Simulation summary

SOGGA11 predicts that Co4Al13 (Pnnm) has a density of states within about 0.4 eV of the Fermi level of 0.309 states/eV per atom.
PBEsol gives neutral molybdenum on the tantalum site (site 1 of 2) in MoTa2ZrS8 (Pmm2, No. 25) (supercell of 24 atoms) a density of states within about 0.4 eV of the Fermi level of 0.536 states/eV per atom, a net spin moment of the cell of 0.000 μB and a largest spin moment on one atom of 0.000 μB.
AM05+U predicts that Mg2VO4 (Fd-3m) has a density of states within about 0.4 eV of the Fermi level of 0.343 states/eV per atom, a spin polarisation near the Fermi level of 100 % and a largest spin moment on one atom of 1.175 μB.
r2SCAN gives cadmium on the silicon site in Mn5Si3-type Y5Si3 (1-in-18 replacement) a density of states within about 0.4 eV of the Fermi level of 0.612 states/eV per atom.
HSE06 gives ScZnIn (P63mc) a density of states within about 0.4 eV of the Fermi level of 0.204 states/eV per atom.
HSE06 predicts that the neutral carbon interstitial in Au3BaSi (I4mm, No. 107) (supercell of 25 atoms) has a density of states within about 0.4 eV of the Fermi level of 0.323 states/eV per atom.
r2SCAN gives manganese on the niobium site (next to 6 Nb, 5 Si and 4 Ti) in Nb5Ti5Si6 (Amm2, No. 38) (1-in-10 replacement) a density of states within about 0.4 eV of the Fermi level of 0.743 states/eV per atom, a spin polarisation near the Fermi level of -4.11 %, a net spin moment of the cell of 5.062 μB and a largest spin moment on one atom of 3.663 μB.
LDA gives Pd6Te5S (R32, No. 155) a density of states within about 0.4 eV of the Fermi level of 0.540 states/eV per atom.
WC gives silicon on the antimony site (site 3 of 3) in GaBPSb (Cm, No. 8) (1-in-6 replacement) a density of states within about 0.4 eV of the Fermi level of 0.085 states/eV per atom.
r2SCAN+SOC predicts that a neutral Y vacancy (site 1 of 2) in Y2HfZrN4 (P2/m) (64-atom cell) (remark: doubtful) has a density of states within about 0.4 eV of the Fermi level of 0.189 states/eV per atom.
r2SCAN+D3(BJ)-ATM predicts that Sn8InCu4Au3 (P3m1, No. 156) has a density of states within about 0.4 eV of the Fermi level of 0.379 states/eV per atom.
r2SCAN predicts that indium on the zinc site (5-fold site) in Zn2Rh2Sr (Fmmm, No. 69) (1-in-12 replacement) has a density of states within about 0.4 eV of the Fermi level of 0.539 states/eV per atom.
r2SCAN+SOC gives Sn4AuSb3 (Pmn21, No. 31) a density of states within about 0.4 eV of the Fermi level of 0.173 states/eV per atom.
LDA predicts that tantalum on the uranium site in U2KSe6 (Immm, No. 71) (25% Ta doping) has a density of states within about 0.4 eV of the Fermi level of 1.176 states/eV per atom, a spin polarisation near the Fermi level of 74.46 %, a net spin moment of the cell of 6.068 μB and a largest spin moment on one atom of 1.899 μB.
r2SCAN predicts that NiFe8Y2La (R3m, No. 160) has a density of states within about 0.4 eV of the Fermi level of 0.795 states/eV per atom, a spin polarisation near the Fermi level of -58.54 %, a largest spin moment on one atom of 2.733 μB and an energy of mixing from LaY2Ni9 and LaY2Fe9 in the R-3m structure of 0.678 meV/atom.
HSE06 gives a neutral Y vacancy (site 2 of 3) in SrY3Zn4 (P4/mmm) (32-atom cell) a density of states within about 0.4 eV of the Fermi level of 0.599 states/eV per atom.